monoclinic HfO2, (Lu_Hf–Cu_i) defect complex, charge -1, spin 1/2, about C1 symmetry, nucleus: Hf with 7 O at 2.08 to 2.30 Å and 1 Cu at 2.59 Å, 2.59 Å from the atom with the most spin by hybrid DFT (HSE06) (remark: hardly checked against measurements for such a metal; this charge is never the stable one; the orbital term is left out, and may be large; the isotropic part lacks core polarization) => isotropic hyperfine coupling constant of ¹⁷⁷Hf 32.2 MHz, axial part (A∥ − A_iso)/2 of the ¹⁷⁷Hf hyperfine tensor 8.56 MHz